{"compound": "holmium nickel indium germanide (Ho4Ni2InGe4)", "space_group": "C2/m", "method": "DFT-r2SCAN", "elastic stiffness C11 [GPa]": 179, "elastic stiffness C12 [GPa]": 71.2, "elastic stiffness C13 [GPa]": 40.1, "elastic stiffness C22 [GPa]": 179, "elastic stiffness C23 [GPa]": 62.3, "elastic stiffness C33 [GPa]": 186}
{"compound": "TlHg2AlCl4", "space_group": "P1", "method": "DFT-HSE06", "theoretical bandgap [eV]": 2.07}
{"compound": "Sr5As2OS", "space_group": "P4/mmm", "method": "r²SCAN+rVV10", "elastic shear modulus [GPa]": 34.3, "modulus of elasticity in tension [GPa]": 84.1, "Poisson ratio": 0.22, "calculated density [g/cm^3]": 4.21, "hydrostatic bulk modulus [GPa]": 50.8, "universal elastic anisotropy (A_U)": 0.21}
{"compound": "NpK3O2F5", "space_group": "I41/a", "method": "r²SCAN+U", "K 3p electron count per atom (filled states)": 6.0, "occupied K 3p band center relative to the valence band maximum [eV]": -10.91, "Np 6d electron count per atom (filled states)": 1.5, "occupied Np 6d band center relative to the valence band maximum [eV]": -3.46, "Np 5f electron count per atom (filled states)": 3.5, "occupied Np 5f band center relative to the valence band maximum [eV]": -1.65}